Al1 Ga2 N2 P1 (Imm2), neutral Al-site vacancy (V<sub>Al</sub>), 30-atom cell, from the pure elements by r²SCAN -> ΔE<sub>f</sub> 3.8 eV
B1 C1 Co1 La1 (P4/nmm), neutral native C interstitial (C<sub>i</sub>), 32-atom cell, from the pure elements by PET-OMat-S (machine-learned potential) -> ΔE<sub>f</sub> -0.1 eV
Hf1 Si2 Ta2 (P4/mbm), neutral Hf-site vacancy (V<sub>Hf</sub>), 30-atom cell, from the pure elements by r²SCAN -> ΔE<sub>f</sub> 3.6 eV
Hf2 Nb1 Si8 Ti1 (Pm), neutral Si-site vacancy (V<sub>Si</sub>) (site 4 of 8), 24-atom cell, from the pure elements by PBEsol -> ΔE<sub>f</sub> 1.3 eV
C3 Hf6 N4 Zr1 (C2/m), neutral C-site vacancy (V<sub>C</sub>) (site 1 of 2), 42-atom cell, from the pure elements by HSE06 (remark: doubtful: it includes the strain energy of another functional's geometry) -> ΔE<sub>f</sub> 1.9 eV
Co3 Ni1 (P6<sub>3</sub>/mmc), neutral H interstitial (H<sub>i</sub>), 24-atom cell, Co-rich by HSE06 (remark: doubtful: it includes the strain energy of another functional's geometry) -> ΔE<sub>f</sub> -1.0 eV
Pt9 Sn1 Zn2 (P4/mmm), neutral Pt-site vacancy (V<sub>Pt</sub>) (site 4 of 4), 24-atom cell, from the pure elements by PBEsol -> ΔE<sub>f</sub> 1.0 eV
Bi1 Pt9 Sn2 (P4/mmm), neutral Bi-on-Pt antisite (Bi<sub>Pt</sub>) (site 4 of 4), 24-atom cell, from the pure elements by rev-vdW-DF2 (remark: doubtful: it includes the strain energy of another functional's geometry) -> ΔE<sub>f</sub> 2.0 eV
ordered WS<sub>0.25</sub>Te<sub>1.75</sub> (Pm), neutral S-on-Te antisite (S<sub>Te</sub>) (site 5 of 7), 24-atom cell, from the pure elements by r2SCAN+rVV10+SOC (remark: doubtful: it includes the strain energy of another functional's geometry) -> ΔE<sub>f</sub> -1.2 eV
ordered Cd<sub>0.8</sub>Zn<sub>0.2</sub>Te (Cm), neutral Te-site vacancy (V<sub>Te</sub>) (site 1 of 5), 30-atom cell, from the pure elements by AM05 (remark: doubtful: it includes the strain energy of another functional's geometry) -> ΔE<sub>f</sub> 2.6 eV
ScIn3S6 (P21/m), neutral In vacancy (site 2 of 3), 40-atom cell, from the pure elements by r²SCAN (remark: doubtful) -> ΔE<sub>f</sub> 3.4 eV
Sc6PtTe2 (P31m), neutral Sc interstitial, 27-atom cell, from the pure elements by HSE06 (remark: doubtful: it includes the strain energy of another functional's geometry) -> ΔE<sub>f</sub> 3.5 eV
Pb4 Se3 Sn2 Te3 (P1), neutral Se-site vacancy (V<sub>Se</sub>) (site 1 of 3), 24-atom cell, from the pure elements by HSE06 (remark: doubtful: it includes the strain energy of another functional's geometry) -> ΔE<sub>f</sub> 2.4 eV
B1 Ga1 P1 Sb1 (P3m1), neutral native Ga interstitial (Ga<sub>i</sub>), 36-atom cell, from the pure elements by PBEsol+D3 (remark: doubtful: it includes the strain energy of another functional's geometry) -> ΔE<sub>f</sub> 3.2 eV
Ca3 N3 Nb1 (Cmcm), neutral Ca-site vacancy (V<sub>Ca</sub>) (4-fold site), 28-atom cell, from the pure elements by PBEsol -> ΔE<sub>f</sub> 4.2 eV
S8 Sn1 Ta1 Ti2 (C2/m), neutral S-site vacancy (V<sub>S</sub>) (site 2 of 4), 24-atom cell, from the pure elements by r²SCAN (remark: doubtful: it includes the strain energy of another functional's geometry) -> ΔE<sub>f</sub> 2.7 eV
Ta4WMo5 (P4/mmm), neutral Mo vacancy (site 1 of 3), 40-atom cell, from the pure elements by PBEsol -> ΔE<sub>f</sub> 3.5 eV
Hf12 In3 Mg1 (P4/mmm), neutral In-on-Hf antisite (In<sub>Hf</sub>) (site 4 of 5), 32-atom cell, from the pure elements by PBEsol -> ΔE<sub>f</sub> -0.1 eV
hexagonal lithium potassium sulfate, neutral Li-site vacancy (V<sub>Li</sub>), 42-atom cell, from the pure elements by r²SCAN -> ΔE<sub>f</sub> 5.8 eV
Al2 Ga3 N4 P1 (Cm), neutral P-on-Ga antisite (P<sub>Ga</sub>) (site 3 of 3), 30-atom cell, from the pure elements by r²SCAN -> ΔE<sub>f</sub> 2.9 eV
WCl<sub>4</sub> (tungsten tetrachloride) (C2/m), neutral native Cl interstitial (Cl<sub>i</sub>), 40-atom cell, Cl-rich by rVV10 -> ΔE<sub>f</sub> 0.9 eV
Mo3 Se4 Te4 Ti1 (P3m1), neutral Te-on-Se antisite (Te<sub>Se</sub>) (site 4 of 4), 36-atom cell, from the pure elements by LDA (remark: doubtful: it includes the strain energy of another functional's geometry) -> ΔE<sub>f</sub> 0.6 eV
Au1 Ga5 Te8 (C2), neutral native Te interstitial (Te<sub>i</sub>), 56-atom cell, from the pure elements by SevenNet-0 (machine-learned potential) -> ΔE<sub>f</sub> 1.2 eV
Ca1 Ir1 Sn1 (P31m), neutral Ir-site vacancy (V<sub>Ir</sub>) (next to 6 Ca and 3 Sn), 27-atom cell, from the pure elements by r²SCAN -> ΔE<sub>f</sub> 0.5 eV